TM gives a neutral Zn vacancy (site 1 of 2) in BeZnTe2 (space group Cm) (32-atom cell, from the pure elements) (remark: doubtful: it includes the strain energy of another functional's geometry) a defect formation energy of 2.16 eV.
WC predicts that Pb2GeTeSe2 (space group #12) has a calculated band gap of 0.00 eV.
HSE06 gives chlorine substituting for fluorine (ClF) in CsSrF3 (space group #221) (1-in-21 replacement) a mean distance from the doped site to its 2 nearest neighbours of 2.826 Å and a change in volume per atom of 2.876 %.
HSE06 gives the (100) surface of Rb2PdH4 (space group I4/mmm) (6.0 Å film) an electron affinity of 1.25 eV.
r²SCAN+SOC predicts that the (100) surface of NbPt2 (space group Immm) (4.2 Å film) has a density of states within about 0.2 eV of the Fermi level of 1.082 states/eV per atom.
r2SCAN predicts that a neutral hydrogen interstitial defect (H_{i}) in CrCo3 (space group #194) (24-atom supercell) (remark: doubtful) has a density of states within about 0.4 eV of the Fermi level of 0.768 states/eV per atom, a spin polarisation near the Fermi level of -61.34 %, a net spin moment of the cell of 7.275 μB and a largest spin moment on one atom of 2.926 μB.
r2SCAN predicts that Ni substituting for Si (4-fold site) in Sr2MgAu4Si3 (space group P-4m2) (1 in 12) (remark: doubtful) has a substitution energy of 1.27 eV.
r²SCAN+D3(BJ) predicts that the (100) surface of Ti2ZnSn (space group I4/mmm) (4.0 Å film) has a density of states within about 0.2 eV of the Fermi level of 1.768 states/eV per atom.